{"formula": "CH₃OH* dissociation to CH₂OH* + H* on CO/Ir(111) with 3.9 CO species/nm²", "case": "supercell area of 1.03 nm²", "xc": "optB88-vdW//rev-vdW-DF2", "remark": "not checked against measurements", "reaction energy (each species adsorbed separately) [eV]": 0.03}
{"formula": "wurtzite AlN", "sg": "P63mc", "case": "Sc on Al's site next to Ti on Al's site, in its lowest form at each charge", "xc": "DFT-HSE06", "remark": "not checked against measurements", "relaxation volume (charge +1, Fermi level at the valence band top) [Å³]": 9.6, "relaxation volume (charge +1, Fermi level at the conduction band bottom) [Å³]": 16.6, "slope of the formation energy with tensile biaxial strain in the (001) plane (charge +1, Fermi level at the valence band top) [meV/%]": -164, "slope of the formation energy with tensile strain under uniaxial stress along [100] (charge +1, Fermi level at the valence band top, minimum over orientations) [meV/%]": -60, "slope of the formation energy with tensile strain under uniaxial stress along [100] (charge +1, Fermi level at the valence band top, maximum over orientations) [meV/%]": -54}